First-principles data

Within HSE06 on r2SCAN geometries, an O atom (bonded to 1 In, 1 Ga and 1 Zn; 3.65 Å from the defect) at interstitial H (charge +1; as a hydroxyl; nearest metals In at 2.6 Å, In at 2.7 Å, In at 2.7 Å, Zn at 2.7 Å and Zn at 3.6 Å) in a-InGaZnO₄ at a low density of 5.24 g/cm³ (remark: such values missed their lab check; a learned potential made the glass) is found to have a quadrupole coupling C_Q of ¹⁷O of 5.14 MHz.